With rVV10, we obtain for a neutral At interstitial in AlSeAt in C2/m (36-atom cell, from the pure elements) a ΔEf of 1.48 eV. Calculations on a neutral calcium-on-barium antisite defect in tetragonal BaSrCa2Pt intermetallic in P4/mmm (30-atom supercell, referenced to the pure elements) with HSE (remark: doubtful: it includes the strain energy of another functional's geometry) yield a ΔEf of -0.08 eV. With r²SCAN, we obtain for the neutral hafnium vacancy (next to 10 Cu, 2 Ga and 2 Hf) in orthorhombic Hf2Cu3Ga intermetallic in Fmmm (36-atom supercell, referenced to the pure elements) a ΔEf of 2.68 eV. With vdW-DF-C09, we obtain for a neutral Mo-on-Pd antisite in MoPd12 in Im-3 (26-atom cell, Pd-rich) (remark: doubtful: it includes the strain energy of another functional's geometry) a ΔEf of -0.52 eV. Calculations on a neutral indium-on-selenium antisite defect in triclinic CdIn2SeTe3 in P1 (35-atom supercell, referenced to the pure elements) with GGA-PBEsol yield a ΔEf of 2.21 eV. Calculations on neutral hydrogen in an interstitial position in orthorhombic tantalum tungsten boride TaW2B4 in Immm (35-atom supercell, referenced to the pure elements) with r²SCAN yield a ΔEf of 1.79 eV. With PET-OMat-S (machine-learned potential), we obtain for a neutral Y-on-In antisite (site 2 of 3) in YSc4In3N8 in Pm (32-atom cell, from the pure elements) a ΔEf of -4.15 eV. Calculations on a neutral native zinc interstitial in hexagonal Sc3Co2Zn3 intermetallic in P-62m (24-atom supercell, referenced to the pure elements) with r²SCAN yield a ΔEf of -0.07 eV. With PET-OMat-S (machine-learned potential), we obtain for a neutral native gallium interstitial in tetragonal indium gallium aluminum phosphide InGa2Al3P6 in P-4m2 (24-atom supercell, referenced to the pure elements) a ΔEf of 2.90 eV. Calculations on a neutral Zn-on-Hg antisite (site 1 of 2) in HgZnSe2 in P1 (32-atom cell, from the pure elements) with HSE (remark: doubtful: it includes the strain energy of another functional's geometry) yield a ΔEf of -1.11 eV. Calculations on the neutral zinc vacancy (site 3 of 3) in trigonal magnesium zinc selenide MgZnSe2 in P3m1 (36-atom supercell, referenced to the pure elements) with MACE-MPA-0+D3(BJ) (machine-learned potential) yield a ΔEf of 3.31 eV. With r²SCAN, we obtain for the neutral gallium vacancy (site 4 of 7) in rhombohedral gallium aluminum phosphide Ga7AlP8 in R3m (48-atom supercell, referenced to the pure elements) a ΔEf of 4.88 eV. Calculations on a neutral native tin interstitial in monoclinic CuSnSbSe3 in P2_1/m (24-atom supercell, referenced to the pure elements) with PET-OMat-S (machine-learned potential) yield a ΔEf of 0.69 eV. With vdW-DF2, we obtain for a neutral antimony-on-gallium antisite defect (site 2 of 2) in tetragonal In2Ga3As4Sb in I-4m2 (30-atom supercell, referenced to the pure elements) (remark: doubtful: it includes the strain energy of another functional's geometry) a ΔEf of 2.71 eV. Calculations on the neutral tin vacancy in monoclinic IrSn4 intermetallic in C2/m (Ir-rich limit, 30-atom supercell) with vdW-DF2 (remark: doubtful: it includes the strain energy of another functional's geometry) yield a ΔEf of 0.05 eV. With LDA, we obtain for a neutral native sulfur interstitial in orthorhombic In2STe2 in Fdd2 (30-atom supercell, referenced to the pure elements) (remark: doubtful: it includes the strain energy of another functional's geometry) a ΔEf of -0.06 eV. With r²SCAN, we obtain for neutral hydrogen in an interstitial position in tetragonal Ba2In7Al intermetallic in P-4m2 (40-atom supercell, referenced to the pure elements) a ΔEf of 0.29 eV. With r2SCAN+SOC, we obtain for the neutral sulfur vacancy (site 4 of 4) in hexagonal zirconium tungsten molybdenum sulfide ZrWMo2S8 in P-6m2 (36-atom supercell, referenced to the pure elements) (remark: doubtful: it includes the strain energy of another functional's geometry) a ΔEf of 2.43 eV. With LDA, we obtain for a neutral hafnium-on-nickel antisite defect in monoclinic hafnium platinum nickel silicide HfPt2NiSi4 in Pm (32-atom supercell, referenced to the pure elements) (remark: doubtful: it includes the strain energy of another functional's geometry) a ΔEf of 0.25 eV. Calculations on a neutral phosphorus-on-arsenic antisite defect (next to 1 Al and 3 Ga) in trigonal Ga2AlP2As in P3m1 (36-atom supercell, referenced to the pure elements) with HSE (remark: doubtful: it includes the strain energy of another functional's geometry) yield a ΔEf of -0.15 eV. Calculations on the neutral selenium vacancy (site 3 of 3) in rhombohedral Zn8S5Se3 in R3m (48-atom supercell, referenced to the pure elements) with r2SCAN+D4 (remark: doubtful: it includes the strain energy of another functional's geometry) yield a ΔEf of 3.83 eV. With LDA, we obtain for the neutral mercury vacancy (site 1 of 3) in pinchite (Hg5O4Cl2) (44-atom supercell, referenced to the pure elements) (remark: doubtful: it includes the strain energy of another functional's geometry) a ΔEf of 3.37 eV. With PET-OMAD-S (machine-learned potential), we obtain for a neutral Hg interstitial in Cu2HgSiSe4 in I-42m (32-atom cell, from the pure elements) (remark: doubtful) a ΔEf of 2.21 eV. With r²SCAN, we obtain for the neutral aluminum vacancy in rhombohedral MgYAu4Al2 intermetallic in R-3m (32-atom supercell, referenced to the pure elements) a ΔEf of 1.19 eV.